We ran PBEsol+D3(BJ) on Mg2SnSiO6 in R3 (+1.5% biaxial strain in the (0001) plane) and found that its strain energy is 5.978 meV per atom and its average in-plane normal stress (+ tensile, − compressive) is 6.463 GPa.
When Sn4P3 in No. 166 is calculated with r²SCAN+rVV10 (remark: doubtful: it includes the strain energy of another functional's geometry), the E_f is 0.0 eV atom⁻¹.
We ran DFT (r2SCAN) on AgAlO2 in P63/mmc (+1.5% biaxial strain in the (0001) plane) (remark: doubtful) and found that its reciprocal of the direction-averaged inverse hole effective mass is 2.215 mₑ.
We ran PW91 on In2SbAlN4 in I-4 (on the lattice of In2GaAlN4) and found that its computed band-gap energy is 0.0 eV.
When scheelite HfGeO4 (+1.5% biaxial strain in the (001) plane) is calculated with rev-vdW-DF2, the m_e* is 0.74 mₑ.
When a two-dimensional (2D) nanosheet of VS2 (+2.4% biaxial strain in its plane) is calculated with hybrid DFT (HSE06) (remark: doubtful), the net magnetic moment μ is 0.3 Bohr magnetons per atom.
We ran DFT (r2SCAN) on Li3CrP2O8 in No. 12 and found that its highest spin moment of any atom is 2.890 μB.
We ran DFT (PBEsol) on LaTi2BiO6 in R32 and found that its density of states within about 0.2 eV of the Fermi energy is 0.406 states/eV per atom.